Simulation summary

| compound | symmetry | method | modulus of rigidity (Hill average) [GPa] | polycrystalline Young's modulus (Hill) [GPa] | stiffness matrix element C11 [GPa] | stiffness matrix element C12 [GPa] | stiffness matrix element C13 [GPa] |
|---|---|---|---|---|---|---|---|
| SnSi5C6 | P-4m2 | PBEsol | 159.5 | 379.6 | 456.4 | 27.99 | 130.9 |